DFT results

the first transition state in the aqueous cleavage of the Ge-H bond of GeH3-H by OH⁻ (3 further explicit waters, etchant at 1 mol/L, associative path; at this point: Ge-O forms) was studied in ωB97M-V/SMD//B3LYP-D4, where its Ge-H Wiberg bond order (bond to the leaving group) equals 0.78, its intrinsic atomic orbital charge on the central Ge equals 0.47 e, its intrinsic atomic orbital charge on the leaving H equals -0.25 e and its Ge-O Wiberg bond order (forming bond) equals 0.26.

Within ωB97M-V/SMD//B3LYP-D4, the transition state in the aqueous cleavage of the Ge-H bond of GeH3-H by HF (3 further explicit waters, etchant at 1 mol/L, direct path with no adduct; at this point: Ge-F forms, Ge-H breaks and 4 H transfers) is found to have a Ge-H Wiberg bond order (bond to the leaving group) of 0.46, an intrinsic atomic orbital charge on the central Ge of 0.65 e, an intrinsic atomic orbital charge on the leaving H of -0.23 e and a Ge-F Wiberg bond order (forming bond) of 0.32.

GeH(GeH3)F-H in water (before any attack on the bond shown by the dash) was studied in ωB97M-V/SMD//B3LYP-D4, where its Ge-H Wiberg bond order (bond to the leaving group) equals 0.94, its intrinsic atomic orbital charge on the central Ge equals 0.77 e, its intrinsic atomic orbital charge on the leaving H equals -0.10 e, its HOMO energy equals -9.987 eV and its LUMO energy (may be a diffuse state) equals 1.102 eV.

the first transition state in the aqueous oxidation of the Ge-H bond of Ge(OH)3-H by H2O2 (3 further explicit waters, etchant at 1 mol/L, multistep oxidation; at this point: Ge-O forms and 2 H transfers) was studied in ωB97M-V/SMD//B3LYP-D4, where its Ge-H Wiberg bond order (bond to the leaving group) equals 0.84, its intrinsic atomic orbital charge on the central Ge equals 1.46 e, its intrinsic atomic orbital charge on the leaving H equals -0.14 e and its Ge-O Wiberg bond order (forming bond) equals 0.38.

Within ωB97M-V/SMD//B3LYP-D4, the first intermediate in the aqueous cleavage of the Ge-H bond of Ge(SiH3)F2-H (a cluster model of SiGe) by OH⁻ (3 further explicit waters, etchant at 1 mol/L, associative path; at this point: adduct) is found to have a Ge-H Wiberg bond order (bond to the leaving group) of 0.90, an intrinsic atomic orbital charge on the central Ge of 1.08 e, an intrinsic atomic orbital charge on the leaving H of -0.12 e and a Ge-O Wiberg bond order (new bond) of 0.69.

the second transition state in the aqueous cleavage of the Ge-H bond of Ge(OH)3-H by HF (3 further explicit waters, etchant at 1 mol/L, associative path; at this point: Ge-H breaks and H transfer) was studied in ωB97M-V/SMD//B3LYP-D4, where its Ge-H Wiberg bond order (bond to the leaving group) equals 0.26, its intrinsic atomic orbital charge on the central Ge equals 1.74 e and its intrinsic atomic orbital charge on the leaving H equals -0.16 e.

the transition state in the aqueous cleavage of the Ge-H bond of GeH3-H by HF2⁻ (3 further explicit waters, etchant at 1 mol/L, direct path with no adduct; at this point: Ge-F forms, Ge-H breaks and H transfer) was studied in ωB97M-V/SMD//B3LYP-D4, where its Ge-H Wiberg bond order (bond to the leaving group) equals 0.38, its intrinsic atomic orbital charge on the central Ge equals 0.69 e, its intrinsic atomic orbital charge on the leaving H equals -0.25 e and its Ge-F Wiberg bond order (forming bond) equals 0.37.

Within ωB97M-V/SMD//B3LYP-D4, the fourth intermediate in the aqueous oxidation of the Ge-H bond of GeF3-H by HO2⁻ (3 further explicit waters, etchant at 1 mol/L, multistep oxidation; at this point: adduct) is found to have a Ge-H Wiberg bond order (bond to the leaving group) of 0.82, an intrinsic atomic orbital charge on the central Ge of 1.51 e and an intrinsic atomic orbital charge on the leaving H of -0.19 e.

the first transition state in the aqueous cleavage of the Ge-H bond of Ge(GeH3)(OH)2-H (a cluster model of germanium) by OH⁻ (3 further explicit waters, etchant at 1 mol/L, associative path; at this point: Ge-O forms) was studied in ωB97M-V/SMD//B3LYP-D4, where its Ge-H Wiberg bond order (bond to the leaving group) equals 0.90, its intrinsic atomic orbital charge on the central Ge equals 1.05 e, its intrinsic atomic orbital charge on the leaving H equals -0.12 e and its Ge-O Wiberg bond order (forming bond) equals 0.10.

the second transition state in the aqueous cleavage of the Ge-H bond of Ge(GeH3)2F-H (a cluster model of germanium) by HF (3 further explicit waters, etchant at 1 mol/L, associative path; at this point: Ge-H breaks and H transfer) was studied in ωB97M-V/SMD//B3LYP-D4, where its Ge-H Wiberg bond order (bond to the leaving group) equals 0.40, its intrinsic atomic orbital charge on the central Ge equals 0.86 e and its intrinsic atomic orbital charge on the leaving H equals -0.28 e.

Within ωB97M-V/SMD//B3LYP-D4, the intermediate in the aqueous cleavage of the Ge-H bond of Ge(GeH3)F2-H (a cluster model of germanium) by HF (3 further explicit waters, etchant at 1 mol/L, associative path; at this point: adduct) is found to have a Ge-H Wiberg bond order (bond to the leaving group) of 0.91, an intrinsic atomic orbital charge on the central Ge of 1.15 e and an intrinsic atomic orbital charge on the leaving H of -0.10 e.